Computed values

Within HSE06, CsTlVCl6 in C2 is found to have a calculated E_gap of 1.71 eV.
Within HSE06, CaMn2O4 in P-1 is found to have a calculated E_gap of 3.53 eV.
Within r2SCAN+rVV10, Y4InAsTe2 in P2/m is found to have a calculated E_gap of 0.00 eV.
Within HSE06, C3H4N3ORbS3 in P-1 is found to have a calculated E_gap of 3.12 eV.
Within HSE06, Ni6PdPt12 in R-3 is found to have a calculated E_gap of 0.00 eV.
Within HSE06, Rb3K3HgBr8 in R-3m is found to have a calculated E_gap of 3.41 eV.
Mg6Ag5In in Immm was studied in r2SCAN, where its calculated E_gap equals 0.00 eV.
NiCo2Se6 in C2/m was studied in HSE06, where its calculated E_gap equals 0.00 eV.
Within HSE06, La2RuSi in R3m is found to have a calculated E_gap of 0.00 eV.
Within HSE06, L10 NiPt in P4/mmm is found to have a calculated E_gap of 0.00 eV. Experiment gives Pt0.5Ni0.5 (alloy, disordered fcc, Fm-3m) a band gap of 0 eV (a metal, no gap).
Within r2SCAN, Mg14ZnSn in P-6m2 is found to have a calculated E_gap of 0.00 eV.
PbSn2GeBr8 in P2/m was studied in HSE06, where its calculated E_gap equals 2.10 eV.
Within HSE06, Cs2LiFe3F12 in R-3m is found to have a calculated E_gap of 4.25 eV.
Sr2Pd6BiP in Pmmn was studied in r2SCAN, where its calculated E_gap equals 0.00 eV.
Within HSE06, CsAgMnCl4 in P2_1/m is found to have a calculated E_gap of 4.44 eV.
Y5As2O10Br in C2/m was studied in HSE06, where its calculated E_gap equals 4.13 eV.
Zr3Ni2PdZn3 in P-62m was studied in r2SCAN, where its calculated E_gap equals 0.00 eV.
Within HSE06, CsRuIO6 in P312 is found to have a calculated E_gap of 1.97 eV.
Within HSE06, CsInNpBr6 in P312 is found to have a calculated E_gap of 1.88 eV.
SrPtSn4 in Cmcm was studied in r2SCAN, where its calculated E_gap equals 0.00 eV.
Within HSE06, RbLiHgSe2 in I-4m2 is found to have a calculated E_gap of 1.57 eV.
La2Ag3Ga in Imm2 was studied in r2SCAN, where its calculated E_gap equals 0.00 eV.
CsRbNpCl6 in P-31c was studied in HSE06, where its calculated E_gap equals 3.61 eV.
Within HSE06, Rb2SnIBr5 in I4mm is found to have a calculated E_gap of 1.73 eV.
Within r2SCAN, ordered ZrPdSn0.5Ge0.5 in Pm is found to have a calculated E_gap of 0.63 eV.
Within HSE06, NaY2PaS6 in R3 is found to have a calculated E_gap of 3.35 eV.
Within HSE06, Li2CdSiO4 in Pmn2_1 is found to have a calculated E_gap of 4.58 eV.
KNaSi2O5 in P21/c was studied in HSE06, where its calculated E_gap equals 6.42 eV.
Within r2SCAN, IrB3 in P-6m2 is found to have a calculated E_gap of 0.00 eV.
Cs3TbTm2Te6 in C2/m was studied in HSE06 (remark: 4f levels left out), where its calculated E_gap equals 1.90 eV.
Within HSE06, RbCeBeSe3 in P2_1/m is found to have a calculated E_gap of 2.91 eV.
Within HSE06, C12H17BO4S in P-1 is found to have a calculated E_gap of 4.43 eV.